Computed values

a CuInP2S6-type monolayer of CuBiP2Se6 in its polar form (the polar form is taken with its dipole pointing up, in an applied vertical field D/ε0, positive upward, atoms held fixed, steps are vacuum above minus below, without the applied field's own drop) was studied in DFT-LDA (remark: not checked against measurements), where its dipole potential step at E_ext = -2 V/nm equals -803.2 mV, its dipole potential step at E_ext = -1 V/nm equals -239.1 mV, its dipole potential step at E_ext = -0.4 V/nm equals 99.2 mV, its dipole potential step at E_ext = 0 V/nm equals 324.8 mV, its dipole potential step at E_ext = 0.4 V/nm equals 550.3 mV and its dipole potential step at E_ext = 1 V/nm equals 888.6 mV.